BaTiO$_3$-based perovskite alloy with 1 Sr on the Ba sublattice and 1 Hf on the Ti sublattice per 8 formula units, single SQS cell, stress σ = 0, SG R3m, pseudocubic setting with a ≤ b ≤ c by DFT-LDA (remark: not checked against measurements; includes local shifts around the defects) -> mean polar displacement of Ti along a 0.081 Å, mean polar displacement of Ti along b 0.081 Å, mean polar displacement of Ti along c 0.081 Å
surface obtained by adding 3.6 O atoms per nm² to bare Al(111), recoil ejection of O from the surface, topmost O, bonded to 3 Al atoms of the slab, initial velocity along the outward normal, 0.83 nm² supercell, T = 0 K by RPBE on r2SCAN geometries (remark: the same calculation in r2SCAN missed its lab check on differences between elements' cohesive energies) -> frozen-atom removal energy (to take neutral O far away with every atom frozen) 7.29 eV
gas-phase oxidative addition Ir(MeCp) + HBr → IrH(MeCp)Br by collision theory for hard spheres 5 Å across (remark: not checked against measurements; no saddle was found, and the real rate may be far lower; needs a change of spin, so may be far slower; may be far slower at low pressure) -> log10 of an upper bound on the rate constant in cm³ molecule⁻¹ s⁻¹ (100 °C, singlet path, high-pressure limit) -9.6, log10 of an upper bound on the rate constant in cm³ molecule⁻¹ s⁻¹ (200 °C, singlet path, high-pressure limit) -9.5, log10 of an upper bound on the rate constant in cm³ molecule⁻¹ s⁻¹ (300 °C, singlet path, high-pressure limit) -9.5, log10 of an upper bound on the rate constant in cm³ molecule⁻¹ s⁻¹ (400 °C, singlet path, high-pressure limit) -9.4
hydroxylated α-cristobalite SiO$_2$(101) (single silanols, 4.9 OH/nm²), band of the Si-O stretch of OH bonded to Si (mixed with the motion of the slab's own bonds; bend of OH bonded to Si; the higher in wavenumber of 2 such; 2 modes per cell) at the reacting site after the step O-H* + SiMe2(NMe2)2 → O-SiMe2(NMe2)* + HNMe2, cell covering 1.6 square nanometres by GGA-PBEsol (remark: such values missed their lab check in r2SCAN+rVV10; the product may have lower forms) -> harmonic wavenumber (intensity-weighted mean) 963 cm-1